DFT results

At the rev-vdW-DF2 level, ordered Sn0.5Si1.5S3 in R3, rhombohedral shows a density of 3.075 g/cm³, a mean distance to the nearest neighbour of 2.335 Å, a lattice constant a of 5.955 Å, a lattice constant c of 20.85 Å, a mean distance from Si to its 3 nearest neighbours of 2.289 Å and a mean distance from Sn to its 3 nearest neighbours of 2.674 Å.
According to DFT (r2SCAN), ordered Zr0.5Ti1.5TaGe2 in Amm2, orthorhombic has a density of 8.847 g/cm³, a mean distance to the nearest neighbour of 2.588 Å, a lattice constant a of 3.556 Å, a lattice constant b of 9.632 Å, a lattice constant c of 9.725 Å and a mean distance from Ti to its 6 nearest neighbours of 2.680 Å.
According to DFT (PBEsol), K2PtIBr3 in Amm2 has a density of 4.356 g/cm³, a mean distance to the nearest neighbour of 2.722 Å, a lattice constant a of 4.409 Å, a lattice constant b of 10.92 Å, a lattice constant c of 10.13 Å and a mean distance from Br to its nearest neighbour of 2.444 Å.
At the DFT (r2SCAN) level, Sn2VNbS6Se2 in Cm, monoclinic shows a density of 4.340 g/cm³, a mean distance to the nearest neighbour of 2.443 Å, a lattice constant a of 12.71 Å, a lattice constant b of 7.524 Å, a lattice constant c of 7.014 Å and a β of the conventional cell of 123.4 °.